Calculated properties

Crystal & Space group & System & Method & Remark & Result \\
\hline
vacant O site in amorphous In–Ga oxide (In:Ga = 3:1) & - & site average & DD-PBE0 & a learned potential made the glass; may be too deep; leaves out levels buried in the valence band, so may be too shallow; some of its traps are shallow in r2SCAN, and may ionise in a larger cell & filled Kohn-Sham defect level relative to the conduction band minimum, charge 0 -1.65 eV \\
β-Si3N4(0001) with 6.0 NH2 and 6.0 NH per nm² & - & reaction N-H* + SiMe3(NMe2) → N-SiMe3* + HNMe2 (first ligand exchange), 1.50 nm² cell & r2SCAN+rVV10 & not checked against measurements & precursor-state adsorption energy before reaction (negative = bound) -0.52 eV; ΔE_rxn from the separated reactants to the separated products -0.38 eV; E_rxn with the gaseous product still adsorbed, relative to the separated reactants -0.72 eV; E_des of the gaseous product 0.34 eV \\
Si & - & Tc(Si) center, charge 0, spin 1/2, about D2d symmetry, nucleus: Si with 4 Si at 2.35 to 2.36 Å, 3.86 Å from the atom with the most spin, mean of 4 alike & r2SCAN on HSE06 geometries & the isotropic part lacks core polarization & isotropic HFCC of ²⁹Si -29.5 MHz; axial component b of the ²⁹Si hyperfine tensor (A∥ = a + 2b) -3.41 MHz \\
3C-SiC & F-43m & S on C's site, in its lowest form at each charge & HSE06 & not checked against measurements & change in defect formation energy at -1.5% volumetric strain under hydrostatic deformation, charge state +2, Fermi level at the VBM 208 meV; change in defect formation energy at +1.5% volumetric strain under hydrostatic deformation, charge state +2, Fermi level at the VBM -202 meV; change in defect formation energy at -2% biaxial strain in the (001) plane for charge state +2, with the Fermi level at the VBM 537 meV; change in defect formation energy at +2% biaxial strain in the (001) plane for charge state +2, with the Fermi level at the VBM -61 meV; formation energy relative to the unstrained crystal at -1% strain under [110] uniaxial stress, charge +2, Fermi energy at the valence band edge 235 meV; formation energy relative to the unstrained crystal at +1% strain under [110] uniaxial stress, charge +2, Fermi energy at the valence band edge -16 meV \\
hexagonal GaN & P63mc & H on an interstitial site at the growth-type I1 stacking fault on (0001), defect charge of +1 & HSE06 on r2SCAN geometries & not checked against measurements & minimum segregation energy over sites in the planar fault, for the side of the polar fault on which the defect has the lower energy, negative if bound to the fault 0.018 eV; minimum segregation energy over sites near the planar fault, for the side of the polar fault on which the defect has the lower energy, negative if bound to the fault -0.025 eV \\
reaction 3 Rh(acac)(CO)2(g) + 4 SiH4(g) → Rh3Si4(s) + 3 CH3CCH(g) + 3 CH2CO(g) + 6 CO(g) + 13/2 H2(g) + 3 H2O(g) & - & acac: acetylacetonate & r2SCAN+rVV10//rev-vdW-DF2 & this method missed its lab check, putting depositions too far uphill & electronic energy of reaction 8.40 eV; Gibbs free energy of reaction at 200 °C and 1 bar partial pressure of each gas -2.45 eV; Gibbs free energy of reaction at 300 °C and 1 bar partial pressure of each gas -4.50 eV; Gibbs free energy of reaction at 400 °C and 1 bar partial pressure of each gas -6.55 eV \\
tetragonal TiPbO3 & - & In(Pb) center & DD-RSH-CAM & - & nearest-neighbour In–O distance, charge state +1 2.25 Å; Δr(In) from the lattice site, q = +1 0.21 Å; nearest-neighbour In–O distance, charge state -1 2.57 Å; Δr(In) from the lattice site, q = -1 0.09 Å \\
gaseous Te(iPr)Cl⁻ & - & doublet, anion of: chloro(isopropyl)tellurium & ωB97X-D3(BJ) & - & distance from central Te to ligand C 2.153 Å; Te-Cl internuclear distance 2.927 Å; C-Te-Cl bond angle 85 deg \\
CoI2 on Co/Si-terminated CoSi(100) & - & - & rev-vdW-DF2 & this method missed its lab check on binding energies & harmonic-oscillator adsorption free energy at 10 Pa, 200 °C -3.07 eV; harmonic-oscillator adsorption free energy at 10 Pa, 300 °C -2.78 eV; harmonic-oscillator adsorption free energy at 10 Pa, 400 °C -2.50 eV \\
In-Ga-O in the amorphous phase (In:Ga at. ratio 1:2) & - & O atom (bonded to 3 Ga; 2.88 Å from the defect) at an O vacancy (charge +2; the missing O was bonded to 1 In and 2 Ga; nearest metals Ga at 2.1 Å, In at 2.1 Å, Ga at 2.2 Å, Ga at 2.6 Å and Ga at 3.4 Å) & r²SCAN & not checked against measurements; a learned potential made the glass; includes a lasting rearrangement of the glass; without the cell's charged background, about 0.2 eV higher per unit of positive charge; with the core hole its sign may differ & O 1s XPS binding energy shift (initial-state approximation) referenced to the mean of all O sites in the defect-free film 0.86 eV; change in the atom's initial-state O 1s binding energy on introducing the defect 0.24 eV \\
cubic Y2O3 & Ia-3 & H(O) center & r²SCAN & this charge state isn't settled & nearest-neighbour H–Y distance, charge state +1 2.33 Å; Δr(H) from the lattice site, q = +1 0.03 Å; nearest-neighbour H–Y distance, charge state 0 2.28 Å; Δr(H) from the lattice site, q = 0 0.17 Å; nearest-neighbour H–Y distance, charge state -1 2.27 Å; Δr(H) from the lattice site, q = -1 2.30 Å \\
dissociation of CH2FI into CHFI and H in the gas phase & - & - & ωB97M-V//ωB97X-D3(BJ) & not checked against measurements & D_0 4.20 eV \\
hydrogenated amorphous silicon carbonitride (SiCN:H) with 39% H (modelled as Si36N22C28H54) & - & one CH4 molecule & r2SCAN on r2SCAN+rVV10 geometries & not checked against measurements; the glass is a bond-switching model; in some cells one of the path's saddles is unconfirmed, so the barrier may be too low & median of E_TS − E_gas for permeation over 5 cells (TS: highest point of the easiest path through the glass, gas: free-gas reference state) 0.96 eV; overall diffusion barrier along the optimal minimum-energy path (MEP) through the glass, referenced to the lowest-energy site (5-cell median) 0.91 eV \\
hexagonal La2O3 & P-3m1 & Al(La) center, ground-state configuration in each charge state & HSE06 & not checked against measurements & relaxation volume ΔV_rel of the +1 charge state, Fermi energy at the valence band edge -2.9 Å^3; relaxation volume in charge state +1 with the Fermi level at the conduction band minimum -2.1 Å^3 \\
electron-induced dipolar dissociation of gaseous GeF(NH2)2 into F⁻ and Ge(NH2)2⁺ & - & - & B2GP-PLYP-D3(BJ)//ωB97X-D3(BJ) & not checked against measurements & thermodynamic energy threshold E_thr at 0 K 8.55 eV \\
Me-amd* + BH* formation from BHN(C(CH3)(NCH3))(CH3)* on a (111)-oriented Ni surface & - & Me-amd: N,N'-dimethylacetamidinate & harmonic transition-state theory on r2SCAN+rVV10//rev-vdW-DF2 & the same calculation in rev-vdW-DF2 missed its lab check on barriers & log10 of the forward rate coefficient in s⁻¹ at 200 °C 4.5; log10 of the forward rate coefficient in s⁻¹ at 300 °C 6.0; log10 of the forward rate coefficient in s⁻¹ at 400 °C 7.1; log10 k_b (s⁻¹ per site, unit coverages) at 300 °C 8.8 \\
orthorhombic AlYGe & Cmcm & structure optimized with r2SCAN, axes chosen so that b > c > a & HSE06 & - & specific Sharvin conductance, (001) plane 0.326 ×10¹⁵ S/m²; specific Sharvin conductance, (100) plane 0.458 ×10¹⁵ S/m²; specific Sharvin conductance, (010) plane 0.273 ×10¹⁵ S/m²; specific Sharvin conductance, (110) plane 0.439 ×10¹⁵ S/m²; specific Sharvin conductance, (101) plane 0.410 ×10¹⁵ S/m²; specific Sharvin conductance, (011) plane 0.323 ×10¹⁵ S/m² \\
ZrO2 in the polar orthorhombic Pca2_1 structure with Y replacing 6.25% and Ce replacing 3.12% of the cations, charge-balanced by vacancies on 1.56% of the O sites & - & σ = 0, single SQS configuration, Zr29Y2CeO63 & r2SCAN+rVV10 & not checked against measurements & direction-averaged optical permittivity 5.03 \\
cubic AlSc & Pm-3m & migration of the H interstitial & r2SCAN+rVV10 on rescaled r2SCAN geometries & not checked against measurements & migration barrier for 3D diffusion without ZPE correction 0.28 eV; migration energy E_m for three-dimensional diffusion including r2SCAN ZPE 0.31 eV \\
hydroxylated (-111) surface of monoclinic ZrO2 with 4.5 bridging OH groups per nm² & - & S atom (in SH; bonded to H, and to 2 Zr of the surface; accepting an H bond from O) of reacted H2S (split into SH (on Zr) and H (on O)), 0.75 nm⁻² coverage & PBEsol ΔSCF on r2SCAN+rVV10 geometries & not checked against measurements; other products may be lower & S 2p3/2 binding energy shift relative to S bonded to 2 H in gas-phase H2S -3.64 eV \\
In-Ga-O in the amorphous phase (In:Ga at. ratio 1:1) & - & Ga atom (bonded to 4 O; 2.95 Å from the defect) at an O vacancy holding two H (charge +2; as one H on metal and a hydroxyl; the missing O was bonded to 1 In and 2 Ga; nearest metals Ga at 1.6 Å, In at 2.1 Å, Ga at 2.7 Å, Ga at 3.0 Å and In at 3.2 Å) & r²SCAN & such values missed their lab check; a learned potential made the glass & C_Q(⁷¹Ga) 9.0 MHz; EFG tensor asymmetry 0.78 \\
tetragonal (P42/nmc) ZrO2 with La on 12.5% of the cation sites and compensating vacancies on 3.12% of the O sites, with the dopants clustered on neighbouring sites & - & supercell of Zr28La4O62, σ_ij = 0 for all components & r2SCAN+rVV10 & the tetragonal cell is distorted, and is tetragonal only on average & effective CN of La 7.4; average bond distance of La to its bonded neighbors 2.431 Å; effective CN of Zr 6.5; average bond distance of Zr to its bonded neighbors 2.148 Å; effective CN of O 3.3; average bond distance of O to its bonded neighbors 2.167 Å \\
the reaction MoCl2* → MoCl* + Cl* on Mo/N-terminated β-Mo2N(001) & - & - & harmonic transition-state theory on optB88-vdW//rev-vdW-DF2 & the same calculation in rev-vdW-DF2 missed its lab check on barriers & log10 of the forward rate coefficient in s⁻¹ at 200 °C 6.0; log10 of the forward rate coefficient in s⁻¹ at 300 °C 7.2; log10 of the forward rate coefficient in s⁻¹ at 400 °C 8.1; log10 k_b (s⁻¹ per site, unit coverages) at 300 °C 9.1 \\
regular zinc-oxygen bond near the interface of amorphous HfO2 on amorphous InGaZn4O7 & - & 0.2 Å into the amorphous HfO2 from interface 1, total charge 0, reaction: among the atoms of Zn-O + HF, a step that breaks Zn-O, Zn-O, Hf-O, Hf-F, Hf-O, Hf-O, Hf-F, Hf-O and O-H and forms Ga-O, Hf-O, Hf-O, Hf-O, Hf-F, Hf-F and O-H & r²SCAN & one path at one site in one model; not checked against measurements & total-energy change from initial to final state 0.37 eV \\